Formula	Space group	System	Functional	Remark	Result	measured
Cs2BrCl	R-3m	(11-20) surface, 5.0 Å film	DFT-PBEsol	-	ionization energy 5.55 eV	-
ceria (CeO<sub>2</sub>)	No. 225	(111) surface plane, 12.5 Å thin film	DFT-PBEsol	-	electron affinity 4.40 eV	CeO2 (Fm-3m): electron affinity 4 eV (from conduction band minimum versus vacuum)
tin zinc selenide SnZnSe<sub>2</sub>	No. 160	sheet, 1 monolayer	PBE+D3(BJ)	-	formation energy -0.32 eV/atom	-
iridium nickel silicide IrNiSi<sub>2</sub>	No. 26	(010) surface plane, 17.9 Å thin film	DFT-PBE	-	density of states within about 0.2 eV of the Fermi level 0.329 states/eV per atom	-
iron(III) sulfide	No. 167	(0001) surface plane, 4.6 Å thin film	DFT-PBEsol	doubtful	work function 5.53 eV	-
WSTe	-	antimony substituting for tellurium (Sb<sub>Te</sub>) in a sheet, 14.3% Sb doping	hybrid DFT (HSE06)	doubtful	net spin moment of the cell 0.500 μB; largest spin moment on one atom 0.090 μB	-
ordered Mg<sub>0.25</sub>Zn<sub>0.75</sub>O	No. 6	-	DFT-PBEsol	-	volume 11.9 Å³/atom	-
CuGaAl intermetallic	No. 216	-	DFT-PBEsol	-	elastic constant C44 57.43 GPa; Poisson's ratio (Hill average) 0.297; longitudinal speed of sound in a polycrystal 5.374 km/s; transverse speed of sound in a polycrystal 2.889 km/s; elastic Debye temperature 383.6 K	-
α-TiNI	Pmmn	sheet, 2 layers	DFT (LDA)	doubtful: the k-mesh, or the interpolation on it, may be too coarse	work function 5.51 eV	-
SnO2	-	sheet	PBEsol+D3(BJ)	-	electron affinity 5.54 eV	-
YbTlSSe	R3m	neutral Tl vacancy, 28-atom cell, from the pure elements	MACE-MPA-0 (machine-learned potential)	doubtful: it relaxed to a cell whose proportions differ from the given one's by over 8%	formation energy 1.26 eV	-
titanium tantalum carbide TiTaC<sub>2</sub>	No. 166	(11-20) surface plane, 4.6 Å thin film	DFT-PBE	-	density of states within about 0.2 eV of the Fermi level 0.514 states/eV per atom	-
ordered Sn<sub>0.5</sub>Ge<sub>0.5</sub>O<sub>2</sub>	No. 14	(010) surface plane, 4.6 Å thin film	HSE03	-	calculated smallest direct gap 3.364 eV	-
tantalum pentoxide	No. 59	(010) surface plane, 6.5 Å thin film	DFT-PBE	-	electron affinity 3.66 eV	Ta2O5 (phase not stated): electron affinity 3.3 eV
BiLaOSe<sub>2</sub>	No. 129	(101) surface plane, 7.9 Å thin film	revPBE	-	electron affinity 3.97 eV	-
Ga7As4Sb3	R3	S substituting for As (site 2 of 2), 1 in 8	DFT-PBE	-	lattice constant a 11.14 Å; lattice constant c 10.34 Å; mean distance from the doped site to its 4 nearest neighbours 2.529 Å; change in volume per atom 0.292 %	-